PBEsol gives Ca1 Mg4 Sr1(10-10) (P63mc, #186) (d_slab = 5.5 Å) a nearest-neighbor distance averaged over all atoms of 3.215 Å, a geometric slab thickness excluding atomic radii of 3.941 Å and a minimum interatomic distance of 3.035 Å.
PBEsol predicts that As1 In5 N2 P2(100) (I-4m2, #119) (d_slab = 3.9 Å) has a nearest-neighbor distance averaged over all atoms of 2.251 Å, a geometric slab thickness excluding atomic radii of 8.544 Å and a minimum interatomic distance of 2.057 Å.
PBE predicts that the (110) surface of BN (F-43m) (11.5 Å film) has a nearest-neighbor distance averaged over all atoms of 1.533 Å, a geometric slab thickness excluding atomic radii of 10.23 Å and a minimum interatomic distance of 1.458 Å.
r²SCAN gives the (100) surface of SiO2 (I41/amd) (5.3 Å film) a nearest-neighbor distance averaged over all atoms of 1.679 Å, a geometric slab thickness excluding atomic radii of 4.072 Å and a minimum interatomic distance of 1.620 Å.
PBEsol gives the (110) surface of Si2N2O (Cmc21) (4.7 Å film) a nearest-neighbor distance averaged over all atoms of 1.638 Å, a geometric slab thickness excluding atomic radii of 3.098 Å and a minimum interatomic distance of 1.609 Å.
PBEsol gives Co1 Ni1 Si4(001) (C2/m, #12) (d_slab = 12.9 Å) a nearest-neighbor distance averaged over all atoms of 2.287 Å, a geometric slab thickness excluding atomic radii of 11.89 Å and a minimum interatomic distance of 2.248 Å.
PBEsol predicts that Re1 S1 Te1(001) (F-43m, #216) (d_slab = 5.0 Å) has a nearest-neighbor distance averaged over all atoms of 2.445 Å, a geometric slab thickness excluding atomic radii of 3.313 Å and a minimum interatomic distance of 2.297 Å.
PBE predicts that Cl6 Tl2 W1(110) (Fm-3m, #225) (d_slab = 14.2 Å) has a nearest-neighbor distance averaged over all atoms of 2.596 Å, a geometric slab thickness excluding atomic radii of 13.88 Å and a minimum interatomic distance of 2.356 Å.
PBEsol predicts that Ni1 Pt1 Si2(100) (Pmn21, #31) (d_slab = 5.2 Å) has a nearest-neighbor distance averaged over all atoms of 2.288 Å, a geometric slab thickness excluding atomic radii of 3.389 Å and a minimum interatomic distance of 2.230 Å.
r²SCAN gives the (11-20) face of silver subfluoride (Ag2F) (d_slab = 4.4 Å) a nearest-neighbor distance averaged over all atoms of 2.410 Å, a geometric slab thickness excluding atomic radii of 3.118 Å and a minimum interatomic distance of 2.363 Å.
rev-vdW-DF2 predicts that a free-standing 2D crystal of Sb4 Se3 Te3 (C2/m, #12) (N = 2 layers) has a nearest-neighbor distance averaged over all atoms of 2.909 Å, a separation of the outermost nuclei along the surface normal of 17.20 Å and an average layer-to-layer distance of 9.906 Å.
PBE predicts that Bi1 Nb1 O8 Si2(100) (I-4m2, #119) (d_slab = 6.9 Å) has a nearest-neighbor distance averaged over all atoms of 1.737 Å, a geometric slab thickness excluding atomic radii of 5.911 Å and a minimum interatomic distance of 1.613 Å.
PBEsol predicts that bcc W(110) (d_slab = 8.9 Å) has a nearest-neighbor distance averaged over all atoms of 2.672 Å, a geometric slab thickness excluding atomic radii of 6.554 Å and a minimum interatomic distance of 2.672 Å.
r²SCAN gives C3 Mo2 W1(010) (Cm, #8) (d_slab = 4.3 Å) a nearest-neighbor distance averaged over all atoms of 2.073 Å, a geometric slab thickness excluding atomic radii of 2.706 Å and a minimum interatomic distance of 2.031 Å.
PBEsol predicts that In1 N3 Sc2(10-10) (P-3m1, #164) (d_slab = 5.6 Å) has a nearest-neighbor distance averaged over all atoms of 2.026 Å, a geometric slab thickness excluding atomic radii of 4.441 Å and a minimum interatomic distance of 1.985 Å.
PBEsol gives O2 Sn1(010) (Pbca, #61) (d_slab = 4.8 Å) a nearest-neighbor distance averaged over all atoms of 1.978 Å, a geometric slab thickness excluding atomic radii of 4.216 Å and a minimum interatomic distance of 1.965 Å.